With r²SCAN ΔSCF, we obtain for the Ga–O complex ($\mathrm{Ga_{Zn}}$–$\mathrm{O_{i}}$) in InGaZnO$_4$ (P2/m) (Ga and Zn ordered in rows, charge -1, on the O site with 2 Ga at 1.89 to 1.90 Å and 2 Zn at 1.99 to 2.34 Å, atom: Ga with 6 O at 1.82 to 2.30 Å, part of the defect) (remark: such values missed their lab check, which had only other elements) a Ga 2p core-level shift relative to the perfect crystal of -1.11 eV, an initial-state contribution to the Ga 2p core-level shift relative to the perfect crystal of -1.15 eV and a final-state relaxation contribution to the Ga 2p BE shift from the perfect-lattice value of 0.04 eV.